Computed values

Crystal; Symmetry; Functional; Calculated widest band gap in the vicinity of the Fermi level [eV]; Calculated E_LUMO − E_HOMO [eV]
2H-MoS2; P63/mmc; DFT-HSE06; 1.341; 1.341